{"formula": "monoclinic Er1 F1 Na1 O4 P1", "sg": "C2/m, monoclinic", "xc": "r2SCAN", "1D u_rms(Na) at 298 K [Å]": 0.144, "1D u_rms(Er) at 298 K [Å]": 0.063, "1D u_rms(P) at 298 K [Å]": 0.063, "1D u_rms(O) at 298 K [Å]": 0.094, "1D u_rms(F) at 298 K [Å]": 0.099}
{"formula": "cubic As2 Ca4 Se1", "sg": "Fd-3m, cubic", "xc": "r²SCAN+rVV10", "1D u_rms(Ca) at 298 K [Å]": 0.121, "1D u_rms(As) at 298 K [Å]": 0.118, "1D u_rms(Se) at 298 K [Å]": 0.127}